First-principles data

[r2SCAN+rVV10] orthorhombic Mn1 O1 Se1 [#62], at a temperature of 300 K: median speed (heat carriers along the worst direction) = 1.4 km/s, median lifetime (heat carriers along the worst direction) = 77 ps